First-principles data

Task: estimate the r2SCAN+rVV10 result for a neutral In vacancy defect (Vac_{In}) in In2Bi2Se5 (P-3m1) (μ_In at the In-rich limit).
Answer: E_f 2.2 eV

Q: What does DFT-r2SCAN give for a neutral O vacancy defect (Vac_{O}) in Ti2Sc2O7 (C2/m) (μ_O at the O-rich limit)?
A: The E_f is 6.0 eV.

Task: estimate the DFT-r2SCAN result for a neutral Sb vacancy defect (Vac_{Sb}) in PtSrSb (P-6m2) (μ_Sb at the Sb-rich limit).
Answer: E_f 2.9 eV

Task: estimate the r2SCAN+U result for a neutral O vacancy defect (Vac_{O}) in NiMgGe2O6 (R3) (μ_O at the O-rich limit).
Answer: E_f 5.3 eV

Q: What does DFT-r2SCAN give for a neutral N vacancy defect (Vac_{N}) in Zr4HfN6 (C2/m) (μ_N at the N-rich limit)?
A: The E_f is 3.8 eV.

Task: estimate the DFT-r2SCAN result for a neutral Al vacancy defect (Vac_{Al}) in defect chalcopyrite Al2CdSe4 (μ_Al at the Al-rich limit).
Answer: E_f 4.6 eV

Q: What does DFT-r2SCAN give for a neutral Pt vacancy defect (Vac_{Pt}) in AlPt8 (I4/mmm) (μ_Pt at the Pt-rich limit)?
A: The E_f is 0.7 eV.

Task: estimate the DFT-r2SCAN result for a neutral Y vacancy defect (Vac_{Y}) in Tl9Ir4Y11 (Cmmm) (μ_Y at the Y-rich limit).
Answer: E_f 1.4 eV

Q: What does DFT-r2SCAN give for a neutral Cu vacancy in stannite Cu2ZnGeS4 (I-42m) (Cu-rich)?
A: The E_f is 0.5 eV.

Task: estimate the DFT-r2SCAN result for a neutral In vacancy defect (Vac_{In}) in InS (Pnnm) (μ_In at the In-rich limit).
Answer: E_f 3.9 eV

Q: What does r2SCAN+rVV10 give for a neutral Cd vacancy defect (Vac_{Cd}) in ZnCd7Te8 (F-43m) (μ_Cd at the Cd-rich limit)?
A: The E_f is 2.7 eV.

Q: What does r2SCAN+rVV10 give for a neutral S vacancy defect (Vac_{S}) in HfS3 (P2_1/m) (μ_S at the S-rich limit)?
A: The E_f is 0.5 eV.